Computed values

Formula; System; Functional; Remark; Hf 4f7/2 core-level shift with respect to the substrate line [eV]; Hf 4f7/2 XPS shift due to initial-state effects, measured from the substrate's own peak [eV]; Final-state term of ΔE_B(Hf 4f7/2) relative to the substrate peak [eV]
hydroxylated monoclinic HfO2(-111) slab carrying 2.3 terminal OH groups, 2.3 bridging OH groups and 2.3 H2O molecules per square nanometer of surface; "surface Hf atom (bonded to 6 O, and to S of the adsorbate; 2.0 Å below the adsorbate-free surface's top heavy atom) beside intact adsorbed EtSH, coverage 0.76 per nm²"; r2SCAN ΔSCF on r2SCAN+rVV10 geometries; "its lab check passed, but had no case like this; less sure for a transition metal in a compound"; 0.19; 0.16; 0.03